Simulation summary

r2SCAN gives interstitial C at the coincidence interface of Pnma NiSi(010) with Ta-terminated WC-type TaN(0001) (one impurity atom per 1.42 nm², near-coincidence match of 5:19 surface cells, in-plane rotation 7.4°, misfit accommodated by straining TaN 3.5% and -3%) (remark: not checked against measurements; an idealized interface, with no sites tried inside the TaN) a segregation energy for the energetically preferred site, interstitial solute in bulk NiSi as reference (negative = stable segregation) of -2.39 eV.

r2SCAN predicts that interstitial B at the (111) twin boundary in MnP-type NiSi (one solute atom per 1.14 nm²) (remark: not checked against measurements) has a segregation energy for the energetically preferred site, interstitial solute in bulk NiSi as reference (negative = stable segregation) of -1.77 eV.